Calculated properties

Calculations on a two-dimensional structure of ordered Sn$_{0.5}$Ge$_{0.5}$Te$_2$ with HSE06 (remark: doubtful: this k-mesh is coarse for a metal) yield a work function of 5.23 eV. In the lab, TiN (Fm-3m) shows a work function of 4.7 eV. Calculations on TiN (0 0 1) (6.3 Å film) with PBE yield a work function of 2.87 eV. With PBEsol, we obtain for orthorhombic CoP (1 0 0) (Pnma) (5.0 Å film) a work function of 5.25 eV. Experiment gives Te (A8, P3121) a work function of 4.76 eV (photoelectric). With revTPSS, we obtain for the (0001) surface of trigonal Te (P3121) (14.0 Å film) (remark: doubtful) a work function of 4.57 eV. With PBE+D3(BJ), we obtain for a two-dimensional structure of monoclinic TiSnSe$_4$ (P2/m) (2 layers) a work function of 5.72 eV. Calculations on a neutral Te vacancy (6-fold site) in a sheet of Sb2Te3 (35-atom cell) with PBE yield a work function of 4.35 eV. Calculations on monoclinic MoGeSi (0 1 0) (P2$_1$/m) (5.1 Å film) with PBE yield a work function of 4.57 eV. Calculations on tetragonal BaMn$_2$P$_2$ (1 0 1) (I4/mmm) (3.6 Å film) with PBE yield a work function of 3.83 eV.